compound, system, method, remark, log10 of the uptake selectivity for W(110) over SiO2 (ratio of rates) at 150 °C, log10 of the uptake selectivity for W(110) over SiO2 (ratio of rates) at 250 °C, log10 of the uptake selectivity for W(110) over SiO2 (ratio of rates) at 350 °C
clean W(110) compared with amorphous SiO2 with an OH density of 4.1 nm⁻², "initial uptake of tetrakis(ethylmethylamido)hafnium after the inhibitor 3-hexyne (100 Pa; a layer with a one-molecule gap in each cell wherever it stays), precursor at 10 Pa", transition-state theory on rev-vdW-DF2//r2SCAN+rVV10 (no better than guessing on published processes), "this method missed its lab check on sticking probabilities; first steps on ideal surfaces, not a film's selectivity; one patch of a glass that a learned potential made; the slab has a lower form; this approach missed its lab check on selectivity; uptake on SiO2 may be too high; uptake on W(110) is rough", -9.4, -9.7, -9.9